First-principles data

formula, symmetry, functional, remark, magnetic moment per atom [Bohr magnetons per atom]
Al3H4F5, "C2/c, #15", DFT-r2SCAN, -, 0.00
CaNaSb, "F-43m, #216", DFT-r2SCAN, -, 0.00
CsGaS2O8, "P-3, #147", r²SCAN+rVV10, -, 0.00
Ti6N7, Cm, DFT-r2SCAN, -, 0.00
Pt3Co2Nb10, "Pmn21, #31", DFT-r2SCAN, -, 0.02
Li2SnO3 (lithium metastannate), "Fddd, #70", DFT-r2SCAN, -, 0.00
Cu2CdHfS4, I-4, DFT-r2SCAN, -, 0.00
Cu2CaO4, "Fmmm, #69", DFT-r2SCAN, -, 0.00
SnC2N4, "Pbcn, #60", DFT-r2SCAN, -, 0.00
PdCo9Ni4Y26Si13I25, "R3, #146", DFT-r2SCAN, the magnetic order is undecided, 0.07
In2Ge2TeSe, "R3m, #160", r²SCAN+rVV10, -, 0.00
Ti10Si3B17, "P-3m1, #164", DFT-r2SCAN, -, 0.00